First-principles data

| crystal | space group | system | theory | result |
|---|---|---|---|---|
| Al2Co5Ni | #139 | - | PBEsol | near-Fermi-level density of states (DOS, window half-width ≈ 0.2 eV) 1.407 states/eV per atom; degree of spin polarisation around E_F -75.31 %; maximum spin magnetic moment on a single atom 1.300 μ_B; element-resolved orbital moment for the most magnetic element 0.078 μ_B |
| ordered Ta0.25Nb0.75As0.25P0.75 | #8 | -4.5% biaxial strain in the (001) plane | TPSS | near-Fermi-level density of states (DOS, window half-width ≈ 0.2 eV) 0.134 states/eV per atom |
| UPb | P4/mmm | - | optB88-vdW | near-Fermi-level density of states (DOS, window half-width ≈ 0.2 eV) 2.461 states/eV per atom; avg. Fermi velocity v_F 1.936 10⁵ m/s; degree of spin polarisation around E_F 58.06 %; maximum spin magnetic moment on a single atom 2.767 μ_B |
| Zn2BiI | #123 | - | HSE06 | near-Fermi-level density of states (DOS, window half-width ≈ 0.2 eV) 0.253 states/eV per atom; avg. Fermi velocity v_F 10.94 10⁵ m/s |